{"compound": "Zr3HfSi4", "space_group": "Pm, no. 6", "method": "r2SCAN meta-GGA", "theoretical band gap [eV]": 0.00}
{"compound": "ReWS3Se", "space_group": "P3m1, no. 156", "system": "S-site P (P_S) (site 1 of 3), dopant: P, 8.33%", "method": "PBE+D3(BJ)", "density of states within about 0.4 eV of the Fermi level [states/eV per atom]": 0.214}
{"compound": "rock-salt zinc oxide", "lab value": "ZnO (hexagonal, P63mc): formation enthalpy = -348 kJ/mol, or -1.8 eV/atom (293 K)", "method": "DFT (PBEsol)", "energy of formation [eV/atom]": -1.38}
{"compound": "SnSi5C3Ge3", "space_group": "P1, no. 1", "system": "Ge-site P (P_Ge) (site 1 of 3), sublattice concentration 1/6", "method": "r2SCAN meta-GGA", "lattice constant a [Å]": 3.543, "lattice constant b [Å]": 6.183, "lattice constant c [Å]": 9.452, "mean distance from the doped site to its 4 nearest neighbours [Å]": 2.289, "change in volume per atom [%]": -1.434}
{"compound": "AsSb3Se3Te3", "space_group": "Cm, no. 8", "system": "neutral As-on-Sb antisite defect (As_Sb) (site 3 of 3), supercell of 30 atoms", "method": "HSE06@PBE", "theoretical gap between filled and empty levels [eV]": 0.112}
{"compound": "cobalt (Co)", "system": "slab cut parallel to the (0001) plane, approximately 14 Å thick, with Ag on the outermost Co sites", "method": "DFT (PBE)", "density of states within about 0.2 eV of the Fermi level [states/eV per atom]": 0.766, "spin polarisation near the Fermi level [%]": -59.23, "largest spin moment on one atom [μB]": 1.604}
{"compound": "ZnCd2MgS4", "space_group": "P3m1, no. 156", "system": "neutral Zn vacancy defect (Vac_Zn), supercell of 32 atoms", "method": "rSCAN", "net spin moment of the cell [μB]": 1.999, "largest spin moment on one atom [μB]": 0.362}
{"compound": "AlGaO3", "space_group": "R-3, no. 148", "method": "SevenNet-0+D3(BJ) (machine-learned potential)", "volume [Å³/atom]": 9.3}
{"compound": "TaTiO4(100)", "space_group": "I-4m2, no. 119", "system": "thickness t = 7.9 Å", "method": "DFT (PBE)", "density of states within about 0.2 eV of the Fermi level [states/eV per atom]": 0.423, "spin polarisation near the Fermi level [%]": 39.98, "largest spin moment on one atom [μB]": 0.512}
{"compound": "germanium (Ge)", "system": "(001) surface, 9.9 Å film with H-terminated surfaces", "method": "PBE+D3(BJ)", "remark": "doubtful: it includes the strain energy of another functional's geometry", "surface energy relative to the bulk and H2 molecules [J/m²]": 0.730}
{"compound": "Al3SbP2", "space_group": "Cc, no. 9", "system": "neutral P vacancy defect (Vac_P) (site 2 of 2), 36-atom cell, μ_i = μ_i(pure element)", "method": "DFT-LDA", "remark": "doubtful: it includes the strain energy of another functional's geometry", "defect formation energy [eV]": 4.19}
{"compound": "TaHfSi2(11-20)", "space_group": "R-3m, no. 166", "system": "thickness t = 7.3 Å", "method": "DFT (PBEsol)", "work function [eV]": 4.49}
{"compound": "SnBiSbTe4", "space_group": "R3m", "system": "sheet, 1 layer", "method": "rVV10", "ionization energy [eV]": 5.17}
{"compound": "Ga4Na", "space_group": "I4/mmm, no. 139", "method": "DFT-LDA", "density of states within about 0.4 eV of the Fermi level [states/eV per atom]": 0.234}
{"compound": "Hg2MnS3", "space_group": "I-4m2, no. 119", "method": "DFT (PBEsol)", "lattice constant a [Å]": 4.031, "lattice constant c [Å]": 17.18}
{"compound": "HfCaO2F2(11-20)", "space_group": "R3m, no. 160", "system": "thickness t = 3.7 Å", "method": "DFT (PBE)", "electron affinity [eV]": 1.48}
{"compound": "lithium gallium telluride (LiGaTe2)", "space_group": "R3m, no. 160", "system": "Ga-site Sn (Sn_Ga), sublattice concentration 1/7", "method": "DFT (PBEsol)", "lattice constant a [Å]": 4.402, "lattice constant c [Å]": 21.25, "mean distance from the doped site to its 4 nearest neighbours [Å]": 2.931, "change in volume per atom [%]": 2.069}
{"compound": "Sc3B5As7P", "space_group": "Pm, no. 6", "method": "r2SCAN meta-GGA", "density of states within about 0.4 eV of the Fermi level [states/eV per atom]": 0.248}
{"compound": "Mg2MnB6", "space_group": "C2/m", "system": "(001) surface, 6.1 Å film", "method": "DFT (PBEsol)", "surface energy [J/m2]": 2.01}
{"compound": "In2GeSiO7", "space_group": "Cm, no. 8", "system": "neutral interstitial In (In_i), 33-atom cell, μ_i = μ_i(pure element)", "method": "MACE-MPA-0 (machine-learned potential)", "defect formation energy [eV]": 2.63}
{"compound": "Al2NiLi(110)", "space_group": "Fm-3m, no. 225", "system": "thickness t = 4.2 Å", "method": "DFT (PBEsol)", "work function [eV]": 3.84}
{"compound": "Mo2W2Te5SSe2", "space_group": "Cm, no. 8", "system": "Te-site P (P_Te) (site 4 of 5), sublattice concentration 1/10", "method": "r2SCAN+rVV10", "lattice constant a [Å]": 28.04, "lattice constant b [Å]": 3.423, "lattice constant c [Å]": 5.908, "mean distance from the doped site to its 3 nearest neighbours [Å]": 2.403, "change in volume per atom [%]": -1.522}
{"compound": "Cu2AlGaSe4", "space_group": "I-4", "method": "r2SCAN meta-GGA", "energy of mixing from CuAlSe2 and CuGaSe2 in the I-42d structure [meV/atom]": 1.247}
{"compound": "Ta2MoReS4Te4", "space_group": "Pm", "method": "PBE+D3(BJ)", "energy of formation [eV/atom]": -0.65}
{"compound": "Ni2CoFeB2", "space_group": "Fmm2, no. 42", "method": "DFT (PBE)", "net moment [μB/atom]": 0.54}
{"compound": "TiSiC2", "space_group": "P63mc, no. 186", "method": "DFT (PBEsol)", "remark": "doubtful", "static permittivity": 24.4}
{"compound": "lithium (Li)", "system": "slab cut parallel to the (11-20) plane, approximately 8 Å thick, with Sc on the outermost Li sites", "method": "DFT-LDA", "work function [eV]": 3.24}
{"compound": "InAlO3", "space_group": "R3", "method": "DFT (PBEsol)", "mean electron mass [m_e]": 0.28}
{"compound": "TiZr2HfO8", "space_group": "I-4, no. 82", "system": "Ti-site Fe (Fe_Ti), sublattice concentration 1/4", "method": "r2SCAN meta-GGA", "substitution energy [eV]": 7.66}
{"compound": "cubic SrTiO3", "space_group": "Pm-3m", "system": "Nb substituting for Ti, 1 in 8", "method": "PBEsol+U", "remark": "doubtful", "net spin moment of the cell [μB]": 0.333, "largest spin moment on one atom [μB]": 0.090}
{"compound": "WNbSe2S2", "space_group": "Pm, no. 6", "method": "PBE+D3(BJ)", "lattice constant a [Å]": 5.704, "lattice constant b [Å]": 3.294, "lattice constant c [Å]": 6.374, "density [g/cm³]": 7.207, "mean distance to the nearest neighbour [Å]": 2.460, "mean distance from S to its 3 nearest neighbours [Å]": 2.433}
{"compound": "AlB3N4", "system": "2D form", "method": "DFT-LDA", "electron affinity [eV]": 1.44}